First-principles data

Within DFT (r2SCAN), a Ga atom (bonded to 5 O at 1.87 to 1.96 Å) in indium gallium oxide (amorphous, 1 In per 5 Ga) (melt-quench model no. 3, without defects) (remark: such values missed their lab check; a learned potential made the glass) is found to have a ⁷¹Ga QCC (C_Q) of -17.1 MHz and a quadrupole asymmetry parameter η of 0.80.
Within DFT (r2SCAN), a Ga atom (bonded to 4 O at 1.83 to 1.91 Å) (the higher in coupling of 2 such) in amorphous Ga2O3 (defect-free, quenched sample 5) (remark: such values missed their lab check; a learned potential made the glass) is found to have a ⁷¹Ga QCC (C_Q) of 15.3 MHz and a quadrupole asymmetry parameter η of 0.18.
A Ga atom (bonded to 4 O; 3.30 Å from the defect) at an O vacancy (charge +2; the missing O was bonded to 3 Ga; nearest metals Ga at 1.8 Å, Ga at 2.4 Å, Ga at 2.6 Å, Ga at 2.9 Å and Ga at 3.3 Å) in amorphous Ga-Zn oxide (Ga:Zn = 5:1) was studied in LAK on r²SCAN geometries (remark: such values missed their lab check; a learned potential made the glass; includes a lasting rearrangement of the glass), where its ⁷¹Ga QCC (C_Q) equals 18.6 MHz.